First-principles data

[transition-state theory on r²SCAN-D4//PBE0-D3(BJ)] gas-phase reaction TeEt2 → TeHEt + C2H4 (remark: not checked against measurements; the program warned about an electronic state): log10 of the high-pressure-limit unimolecular rate constant k∞ in s⁻¹ at 200 °C = -10.1, log10 of the high-pressure-limit unimolecular rate constant k∞ in s⁻¹ at 300 °C = -5.9, log10 of the high-pressure-limit unimolecular rate constant k∞ in s⁻¹ at 400 °C = -2.9
[transition-state theory on CCSD(T)//PBE0-D3(BJ)] the gas-phase reaction Si(NHiPr)(NMe2)3 → SiH(NMe2)3 + HN=CMe2 (remark: not checked against measurements): log10 of the high-pressure-limit unimolecular rate constant k∞ in s⁻¹ at 200 °C = -21.8, log10 of the high-pressure-limit unimolecular rate constant k∞ in s⁻¹ at 300 °C = -15.7, log10 of the high-pressure-limit unimolecular rate constant k∞ in s⁻¹ at 400 °C = -11.5
[transition-state theory on CCSD(T)//PBE0-D3(BJ)] gas-phase reaction Ge2H6 → GeH(GeH3) + H2 (remark: not checked against measurements): log10 of the high-pressure-limit unimolecular rate constant k∞ in s⁻¹ at 200 °C = -6.7, log10 of the high-pressure-limit unimolecular rate constant k∞ in s⁻¹ at 300 °C = -2.9, log10 of the high-pressure-limit unimolecular rate constant k∞ in s⁻¹ at 400 °C = -0.3
[transition-state theory on r²SCAN-D4//PBE0-D3(BJ)] gas-phase reaction TiCp2(OtBu)2 → TiCp2(OH)(OtBu) + Me2C=CH2 (remark: not checked against measurements): log10 of the high-pressure-limit unimolecular rate constant k∞ in s⁻¹ at 200 °C = -9.6, log10 of the high-pressure-limit unimolecular rate constant k∞ in s⁻¹ at 300 °C = -5.5, log10 of the high-pressure-limit unimolecular rate constant k∞ in s⁻¹ at 400 °C = -2.6
[transition-state theory on ωB97M-V] the gas-phase reaction Se(vinyl)2 → SeH(vinyl) + C2H2 (remark: not checked against measurements): log10 of the high-pressure-limit unimolecular rate constant k∞ in s⁻¹ at 200 °C = -23.1, log10 of the high-pressure-limit unimolecular rate constant k∞ in s⁻¹ at 300 °C = -16.6, log10 of the high-pressure-limit unimolecular rate constant k∞ in s⁻¹ at 400 °C = -12.0
[transition-state theory on PBE0-D3(BJ)] gas-phase reaction NbHF4 → NbF3 + HF (remark: not checked against measurements; the products need a change of spin): log10 of the high-pressure-limit unimolecular rate constant k∞ in s⁻¹ at 200 °C = -11.4, log10 of the high-pressure-limit unimolecular rate constant k∞ in s⁻¹ at 300 °C = -7.0, log10 of the high-pressure-limit unimolecular rate constant k∞ in s⁻¹ at 400 °C = -3.8
[transition-state theory on ωB97M(2)//PBE0-D3(BJ)] gas-phase reaction Sn(OiPr)4 → SnH(OiPr)3 + Me2CO (remark: not checked against measurements): log10 of the high-pressure-limit unimolecular rate constant k∞ in s⁻¹ at 200 °C = -6.1, log10 of the high-pressure-limit unimolecular rate constant k∞ in s⁻¹ at 300 °C = -2.5, log10 of the high-pressure-limit unimolecular rate constant k∞ in s⁻¹ at 400 °C = 0.1
[transition-state theory on PBE0-D3(BJ)] gas-phase reaction SnH3Br → SnH2 + HBr (remark: not checked against measurements; the saddle lies below the separated products): log10 of the high-pressure-limit unimolecular rate constant k∞ in s⁻¹ at 200 °C = -5.9, log10 of the high-pressure-limit unimolecular rate constant k∞ in s⁻¹ at 300 °C = -2.4, log10 of the high-pressure-limit unimolecular rate constant k∞ in s⁻¹ at 400 °C = 0.0
[transition-state theory on CCSD(T)//PBE0-D3(BJ)] gas-phase reaction SiH3(hmds) → SiH2 + SiMe3(NHSiMe3), hmds: bis(trimethylsilyl)amido (remark: not checked against measurements): log10 of the high-pressure-limit unimolecular rate constant k∞ in s⁻¹ at 200 °C = -19.4, log10 of the high-pressure-limit unimolecular rate constant k∞ in s⁻¹ at 300 °C = -13.7, log10 of the high-pressure-limit unimolecular rate constant k∞ in s⁻¹ at 400 °C = -9.6
[transition-state theory on PBE0-D3(BJ)] gas-phase reaction Zr(NHMe)(NMe2)3 → ZrH(NMe2)3 + HN=CH2 (remark: not checked against measurements; the saddle lies below the separated products): log10 of the high-pressure-limit unimolecular rate constant k∞ in s⁻¹ at 200 °C = -8.0, log10 of the high-pressure-limit unimolecular rate constant k∞ in s⁻¹ at 300 °C = -4.4, log10 of the high-pressure-limit unimolecular rate constant k∞ in s⁻¹ at 400 °C = -1.8
[transition-state theory on CCSD(T)//PBE0-D3(BJ)] gas-phase reaction GaH2(OiPr) → GaH3 + Me2CO (remark: not checked against measurements; the saddle lies below the separated products): log10 of the high-pressure-limit unimolecular rate constant k∞ in s⁻¹ at 200 °C = -0.3, log10 of the high-pressure-limit unimolecular rate constant k∞ in s⁻¹ at 300 °C = 2.1, log10 of the high-pressure-limit unimolecular rate constant k∞ in s⁻¹ at 400 °C = 3.7
[transition-state theory on CCSD(T)//PBE0-D3(BJ)] gas-phase reaction PH2(OH) → PH + H2O (remark: not checked against measurements; the products need a change of spin): log10 of the high-pressure-limit unimolecular rate constant k∞ in s⁻¹ at 200 °C = -16.8, log10 of the high-pressure-limit unimolecular rate constant k∞ in s⁻¹ at 300 °C = -11.4, log10 of the high-pressure-limit unimolecular rate constant k∞ in s⁻¹ at 400 °C = -7.7
[transition-state theory on ωB97M(2)//PBE0-D3(BJ)] gas-phase reaction Nb(NEtMe)5 → Nb(NHMe)(NEtMe)4 + C2H4 (remark: not checked against measurements): log10 of the high-pressure-limit unimolecular rate constant k∞ in s⁻¹ at 200 °C = -18.7, log10 of the high-pressure-limit unimolecular rate constant k∞ in s⁻¹ at 300 °C = -13.1, log10 of the high-pressure-limit unimolecular rate constant k∞ in s⁻¹ at 400 °C = -9.0
[transition-state theory on CCSD(T)//PBE0-D3(BJ)] gas-phase reaction SiH3(NC4H8) → SiH2 + pyrrolidine, NC4H8: pyrrolidino (remark: not checked against measurements; the saddle lies below the separated products): log10 of the high-pressure-limit unimolecular rate constant k∞ in s⁻¹ at 200 °C = -17.4, log10 of the high-pressure-limit unimolecular rate constant k∞ in s⁻¹ at 300 °C = -11.9, log10 of the high-pressure-limit unimolecular rate constant k∞ in s⁻¹ at 400 °C = -8.1
[transition-state theory on ωB97M-V//PBE0-D3(BJ)] gas-phase reaction GeH3(nPr) → GeH2 + C3H8 (remark: not checked against measurements): log10 of the high-pressure-limit unimolecular rate constant k∞ in s⁻¹ at 200 °C = -14.1, log10 of the high-pressure-limit unimolecular rate constant k∞ in s⁻¹ at 300 °C = -9.2, log10 of the high-pressure-limit unimolecular rate constant k∞ in s⁻¹ at 400 °C = -5.8
[transition-state theory on r²SCAN-D4//PBE0-D3(BJ)] gas-phase reaction TeH(vinyl) → Te + C2H4 (remark: not checked against measurements; the products need a change of spin): log10 of the high-pressure-limit unimolecular rate constant k∞ in s⁻¹ at 200 °C = -0.5, log10 of the high-pressure-limit unimolecular rate constant k∞ in s⁻¹ at 300 °C = 1.8, log10 of the high-pressure-limit unimolecular rate constant k∞ in s⁻¹ at 400 °C = 3.5